DFT results

| formula | symmetry | system | functional | remark | log10 of the permeability in atoms/(m s) (100 °C) | log10 of the permeability in atoms/(m s) (400 °C) | log10 of the permeability in atoms/(m s) (800 °C) |
|---|---|---|---|---|---|---|---|
| titanium disilicide | Fddd | Fᵢ migration, a < b < c, along the fastest direction [100], p(HF) = p(H₂) = 1 bar, assuming a dilute solution and no compound formation | RPBE + harmonic transition-state theory on rescaled r²SCAN geometries and vibrations | not checked against measurements | -26.6 | -7.0 | 2.4 |
| nickel monoaluminide | Pm3̄m | Hᵢ migration, 1 × 10⁵ Pa H₂, excl. tunneling, ideal dilute solution assumed with no compound forming | PBEsol + harmonic transition-state theory on rescaled r²SCAN geometries and vibrations | not checked against measurements | 4.4 | 11.1 | 14.3 |